Calculated properties

## orthorhombic ordered CdS₀.₅Se₀.₅ in #24, (001)-plane biaxial strain: +2%
PBEsol results
hole mass (harmonic mean over directions): 0.184 m_e
energy relative to the unstrained cell: 2.659 meV/atom
mean in-plane stress, positive in tension: 0.848 GPa